Task: estimate the HSE06 on r²SCAN geometries result for a Ga atom (bonded to 4 O; 2.83 Å from the defect) at interstitial H (charge -1; as a hydroxyl; nearest metals Ga at 2.3 Å, Ga at 2.8 Å, In at 3.3 Å, In at 3.3 Å and In at 3.6 Å) in InGaZnO4 (amorphous, quench rate = 270 K/ps) (remark: such values missed their lab check; a learned potential made the glass; metals trap two of the electrons, and in HSE06 such forms are almost never as stable as charge +1).
Answer: ⁷¹Ga quadrupole coupling C_Q (eQV_zz/h) 32.4 MHz

Q: What does r²SCAN with semicore states give for a Ga atom (bonded to 4 O at 1.83 to 1.87 Å) in amorphous ternary oxide containing gallium and zinc in a mole ratio of 2 to 1 (defect-free, quenched sample 1) (remark: such values missed their lab check; a learned potential made the glass)?
A: The ⁷¹Ga quadrupole coupling C_Q (eQV_zz/h) is -16.9 MHz.

Q: What does HSE06 on r²SCAN geometries give for a Ga atom (bonded to 4 O; 3.76 Å from the defect) at an O vacancy (charge +2; the missing O was bonded to 1 Ga and 2 Zn; nearest metals Zn at 2.1 Å, Ga at 2.5 Å, Zn at 2.5 Å, Ga at 2.6 Å and Ga at 3.7 Å) in amorphous ternary oxide containing gallium and zinc in a mole ratio of 1 to 2 (remark: such values missed their lab check; a learned potential made the glass)?
A: The ⁷¹Ga quadrupole coupling C_Q (eQV_zz/h) is 9.1 MHz.

Task: estimate the LAK on r²SCAN geometries result for a Ga atom (bonded to 5 O; 3.92 Å from the defect) at interstitial H (charge -1; as H on metal; nearest metals Ga at 1.6 Å, Ga at 2.0 Å, Ga at 2.4 Å, In at 3.1 Å and Ga at 3.2 Å) in amorphous ternary oxide containing indium and gallium in a mole ratio of 1 to 5 (remark: such values missed their lab check; a learned potential made the glass; usually not the lowest form at this charge).
Answer: ⁷¹Ga quadrupole coupling C_Q (eQV_zz/h) -24.0 MHz

Q: What does DFT (r2SCAN) give for a Ga atom (bonded to 5 O; 3.74 Å from the defect) at an O vacancy (charge +2; the missing O was bonded to 2 In, 1 Ga and 1 Zn; nearest metals In at 2.1 Å, Ga at 2.2 Å, Zn at 2.5 Å, Zn at 3.6 Å and In at 3.6 Å) in amorphous InGaZnO_x (In/Ga/Zn molar ratio 1/3/2) (remark: such values missed their lab check; a learned potential made the glass; the sign means little, as η is near 1)?
A: The ⁷¹Ga quadrupole coupling C_Q (eQV_zz/h) is -16.1 MHz and the asymmetry parameter of the nuclear quadrupole interaction is 0.97.

Q: What does HSE06 on r²SCAN geometries give for a Ga atom (bonded to 4 O at 1.83 to 1.92 Å) (the higher in coupling of 2 such) in amorphous InGaZnO_x (In/Ga/Zn molar ratio 1/3/6) (defect-free, quenched sample 1) (remark: such values missed their lab check; a learned potential made the glass)?
A: The ⁷¹Ga quadrupole coupling C_Q (eQV_zz/h) is 21.7 MHz.

Task: estimate the HSE06 on r²SCAN geometries result for a Ga atom (bonded to 5 O; to 4 O without the defect; 3.31 Å from the defect) at interstitial H (charge -1; as H on metal; nearest metals Ga at 1.6 Å, Ga at 2.2 Å, Ga at 2.5 Å, Ga at 2.6 Å and Ga at 3.2 Å) in amorphous Ga2O3 (remark: such values missed their lab check; a learned potential made the glass; usually not the lowest form at this charge; includes a lasting rearrangement of the glass).
Answer: ⁷¹Ga quadrupole coupling C_Q (eQV_zz/h) -15.0 MHz

Task: estimate the LAK on r²SCAN geometries result for a Ga atom (bonded to 5 O; 2.44 Å from the defect) at interstitial H (charge -1; as H on metal; nearest metals Zn at 1.6 Å, Ga at 2.2 Å, Ga at 2.4 Å, Ga at 2.9 Å and Ga at 3.0 Å) in amorphous ternary oxide containing gallium and zinc in a mole ratio of 1 to 1 (remark: such values missed their lab check; a learned potential made the glass; usually not the lowest form at this charge).
Answer: ⁷¹Ga quadrupole coupling C_Q (eQV_zz/h) 21.8 MHz

Q: What does LAK on r²SCAN geometries give for a Ga atom (bonded to 4 O; 3.00 Å from the defect) at an O vacancy (charge 0; the missing O was bonded to 2 In and 1 Ga; nearest metals Ga at 1.6 Å, In at 2.2 Å, In at 2.6 Å, Ga at 3.0 Å and In at 3.6 Å) in amorphous ternary oxide containing indium and gallium in a mole ratio of 3 to 1 (remark: such values missed their lab check; a learned potential made the glass; the sign means little, as η is near 1)?
A: The ⁷¹Ga quadrupole coupling C_Q (eQV_zz/h) is 11.0 MHz.

Q: What does LAK on r²SCAN geometries give for a Ga atom (bonded to 4 O; 3.76 Å from the defect) at an O vacancy (charge 0; the missing O was bonded to 1 In, 1 Ga and 2 Zn; nearest metals Zn at 1.8 Å, Ga at 2.1 Å, In at 2.5 Å, Zn at 2.6 Å and Zn at 2.9 Å) in amorphous In-Ga-Zn oxide (In:Ga:Zn = 1:1:2) (remark: such values missed their lab check; a learned potential made the glass)?
A: The ⁷¹Ga quadrupole coupling C_Q (eQV_zz/h) is -11.9 MHz.

Task: estimate the DFT (r2SCAN) result for a Ga atom (bonded to 4 O at 1.83 to 1.86 Å) in amorphous ternary oxide containing indium and gallium in a mole ratio of 2 to 1 (defect-free, quenched sample 1) (remark: such values missed their lab check; a learned potential made the glass).
Answer: ⁷¹Ga quadrupole coupling C_Q (eQV_zz/h) 25.9 MHz and asymmetry parameter of the nuclear quadrupole interaction 0.08

Task: estimate the HSE06 on r²SCAN geometries result for a Ga atom (bonded to 5 O; 3.90 Å from the defect) at an O vacancy (charge 0; the missing O was bonded to 2 Ga and 2 Zn; nearest metals Ga at 1.5 Å, Ga at 1.7 Å, Zn at 2.5 Å, Zn at 2.6 Å and Ga at 3.3 Å) in amorphous ternary oxide containing gallium and zinc in a mole ratio of 5 to 1 (remark: such values missed their lab check; a learned potential made the glass; the sign means little, as η is near 1).
Answer: ⁷¹Ga quadrupole coupling C_Q (eQV_zz/h) -10.5 MHz

Q: What does DFT (r2SCAN) give for a Ga atom (bonded to 4 O; to 5 O without the defect; 2.28 Å from the defect) at an O vacancy holding one H (charge +1; as H on metal; the missing O was bonded to 2 In and 2 Ga; nearest metals In at 2.0 Å, Ga at 2.3 Å, In at 2.3 Å, Ga at 2.4 Å and In at 2.9 Å) in amorphous InGaZnO_x (In/Ga/Zn molar ratio 3/2/1) (remark: such values missed their lab check; a learned potential made the glass)?
A: The ⁷¹Ga quadrupole coupling C_Q (eQV_zz/h) is -16.9 MHz and the asymmetry parameter of the nuclear quadrupole interaction is 0.83.

Task: estimate the HSE06 on r²SCAN geometries result for a Ga atom (bonded to 4 O at 1.81 to 1.91 Å) in amorphous In-Ga-Zn oxide (In:Ga:Zn = 1:2:1) (defect-free, quenched sample 1) (remark: such values missed their lab check; a learned potential made the glass).
Answer: ⁷¹Ga quadrupole coupling C_Q (eQV_zz/h) 30.3 MHz

Q: What does DFT (r2SCAN) give for a Ga atom (bonded to 5 O; 3.17 Å from the defect) at interstitial H (charge -1; as a hydroxyl; nearest metals Zn at 2.4 Å, Ga at 2.5 Å, In at 2.5 Å, In at 3.0 Å and Ga at 3.2 Å) in amorphous In-Ga-Zn oxide (In:Ga:Zn = 2:2:1) (remark: such values missed their lab check; a learned potential made the glass; it may ionize in a larger cell; metals trap two of the electrons, and in HSE06 such forms are almost never as stable as charge +1)?
A: The ⁷¹Ga quadrupole coupling C_Q (eQV_zz/h) is -16.0 MHz and the asymmetry parameter of the nuclear quadrupole interaction is 0.80.

Task: estimate the LAK on r²SCAN geometries result for a Ga atom (bonded to 4 O; 3.77 Å from the defect) at an O vacancy holding one H (charge +1; as H on metal; the missing O was bonded to 1 In and 2 Ga; nearest metals Ga at 1.9 Å, In at 2.5 Å, Ga at 2.9 Å, Ga at 2.9 Å and Ga at 3.3 Å) in amorphous InGaZnO_x (In/Ga/Zn molar ratio 1/4/1) (remark: such values missed their lab check; a learned potential made the glass; the sign means little, as η is near 1).
Answer: ⁷¹Ga quadrupole coupling C_Q (eQV_zz/h) -16.1 MHz

Q: What does LAK on r²SCAN geometries give for a Ga atom (bonded to 4 O; 2.98 Å from the defect) at interstitial H (charge -1; as a hydroxyl; nearest metals Ga at 2.4 Å, Zn at 2.6 Å, Zn at 2.8 Å, In at 2.9 Å and Ga at 3.0 Å) in amorphous InGaZnO_x (In/Ga/Zn molar ratio 4/2/3) (remark: such values missed their lab check; a learned potential made the glass; metals trap two of the electrons, and in HSE06 such forms are almost never as stable as charge +1)?
A: The ⁷¹Ga quadrupole coupling C_Q (eQV_zz/h) is -9.0 MHz.

Task: estimate the DFT (r2SCAN) result for a Ga atom (bonded to 4 O; to 5 O without the defect; 1.90 Å from the defect) at an O vacancy (charge +2; the missing O was bonded to 1 In, 2 Ga and 1 Zn; nearest metals Ga at 1.9 Å, Ga at 2.2 Å, Zn at 2.3 Å, In at 2.7 Å and Ga at 3.0 Å) in amorphous InGaZnO_x (In/Ga/Zn molar ratio 2/3/1) (remark: such values missed their lab check; a learned potential made the glass).
Answer: ⁷¹Ga quadrupole coupling C_Q (eQV_zz/h) -21.5 MHz and asymmetry parameter of the nuclear quadrupole interaction 0.71